DFT results

With r²SCAN, we obtain for the (001) surface of ErFe2Ge2 (I4/mmm) (ending in half a plane of Er over Ge) a surface energy per unit area of 1.64 J m-2.
Calculations on La3P2 (R-3m) with r2SCAN+rVV10 yield a La–P nearest-neighbor distance of 2.92 Å.
Calculations on F replacing Te in Cu2SSiTe3Zn (Cm, #8) (site 2a at 0.62 0 0.21) with r2SCAN with HSE06 band edges yield a (+/0) donor level above the valence band of 1.08 eV and a (+/0) donor level below the conduction band of 0.02 eV.
Calculations on N replacing O in Al4CaO7 (C2/c, #15) (site 8f at 0.19 0.44 0.08) with r2SCAN with HSE06 band edges yield a full width at half maximum of the emission band at 300 K for electron capture at charge 0 of 0.84 eV.
With r²SCAN, we obtain for a neutral vacant Ga site in Co2CrGa Heusler alloy (Ga-rich) a formation energy before relaxation of 4.52 eV and a Δμ_tot of -3 μB.
With r²SCAN, we obtain for a (010)-oriented AgBa2Si3 surface (Fddd, #70) (Ag (out of AgSi2) termination above Si, 2 Si (out of AgSi2), 4 Ba, AgSi2, Si, Si, AgSi2 and 4 Ba) a surface energy per unit area of 0.88 J m-2.
With r2SCAN with HSE06 band edges, we obtain for an O interstitial in BNa2O3Rb (Pmmn, #59) (remark: further charges may be stable) a (0/-) acceptor level above the valence band of 2.30 eV, a (0/-) acceptor level below the conduction band of 2.55 eV, a (-/2-) double acceptor level above the valence band of 3.33 eV and a (-/2-) double acceptor level below the conduction band of 1.52 eV.
Calculations on Hf replacing Si in sinoite (N2OSi2) with DD-RSH-CAM yield a (+/0) donor level above the valence band of 0.97 eV, a (+/0) donor level below the conduction band of 7.16 eV, a (0/2-) transition level above the valence band of 6.71 eV, a (0/2-) transition level below the conduction band of 1.42 eV, a (2-/3-) triple acceptor level above the valence band of 8.11 eV and a (2-/3-) triple acceptor level below the conduction band of 0.02 eV.
Calculations on Al at a substitutional site neighboring Pt at a substitutional site in diamond cubic Si with HSE yield a binding energy (Fermi level at the valence band maximum, positive if bound) of 1.23 eV, a binding energy (Fermi level in the middle of the gap, positive if bound) of 0.75 eV, a binding energy (Fermi level at the conduction band minimum, positive if bound) of 0.37 eV and a binding energy (neutral defects, positive if bound) of 1.32 eV.
With r²SCAN, we obtain for a (10-10)-oriented 2H delafossite AgInO2 surface (AgO2 termination above 2 In, from the bulk band edges) an electron affinity χ of 5.13 eV.
Calculations on the (103) surface of ErPt2Si2 (I4/mmm) (ending in Pt over Si) with r²SCAN yield a vacuum work function of 4.25 eV.
With r²SCAN, we obtain for a (001)-oriented Al3CuP2Se2 surface (P-4m2, #115) (a half layer of Cu termination above Se, from the bulk band edges) a valence band maximum below the vacuum level of 4.82 eV.
Calculations on a (10-11)-oriented BaGe2LaZn2 surface (P-3m1, #164) (Zn termination above Ge) with r²SCAN yield a vacuum work function of 3.17 eV.
With r²SCAN, we obtain for a (100)-oriented Al3B2Ru4 surface (P4/mmm, #123) (Ru2Al termination above Al) a vacuum work function of 4.46 eV.
Calculations on C replacing O neighboring C replacing O in monoclinic O2Zr with HSE (remark: a level of C_O–C_O may be missing) yield a (4+/2+) transition level above the valence band of 2.38 eV, a (4+/2+) transition level below the conduction band of 2.83 eV, a (2+/+) double donor level above the valence band of 3.53 eV, a (2+/+) double donor level below the conduction band of 1.68 eV, a (+/0) donor level above the valence band of 3.58 eV and a (+/0) donor level below the conduction band of 1.63 eV.
Calculations on P on As's site in Cd2Sn2AsP3 (C2) (in the growth that favours it most) with r2SCAN+rVV10 with HSE06 band edges yield a defect formation energy ΔH_D,q (q = +2, E_F = E_V) of 0.98 eV and a defect formation energy ΔH_D,q (q = 0, E_F = E_V) of 0.01 eV.